At the PBEsol level, NbPd2Al3 (P4/mmm) (remark: without LO-TO splitting) shows a highest-frequency Γ mode without LO–TO splitting of 335 cm^-1.
At the PBEsol level, TiTaNb (P3m1) shows a bulk elastic modulus of 167 GPa.
According to HSE06, InZrAg (P63/mmc) (with the lattice vectors of MgZrAg) has a theoretical energy band gap of 0.00 eV.
At the PBEsol level, CdHg4Zn3Te8 (R3m) shows a bulk elastic modulus of 44 GPa.
According to r2SCAN, GaPOSeS2 (P1) has an atomic volume of 22.0 A^3/atom.
According to HSE06, K2VI3F (Immm) has an E_f of -1.82 eV/atom.
According to r2SCAN+SOC, TaNbAsSb (Pc) has an E_f of -0.34 eV/atom.
According to r2SCAN, Tl3SbSe3 (R3m) has a CBM effective mass of 0.38 m₀.